{"formula": "YAgSSe", "sg": "Cmm2", "case": "+0.75% uniaxial strain along [010]", "xc": "PBEsol", "remark": "doubtful", "low-frequency dielectric constant": 18.6}
{"formula": "RuPtGa2", "sg": "P4/mmm", "xc": "PBEsol", "Debye temperature from elastic constants [K]": 326.3}
{"formula": "CdInGaSnAs4", "sg": "I-4", "xc": "HSE06", "CBM effective mass [m_0]": 0.03}
{"formula": "VCuAu2", "sg": "I-4m2", "xc": "MACE-MPA-0 (machine-learned potential)", "remark": "not the ground state", "frequency of the lowest Γ-point optical mode (negative values denote imaginary frequencies) [1/cm]": 105.3}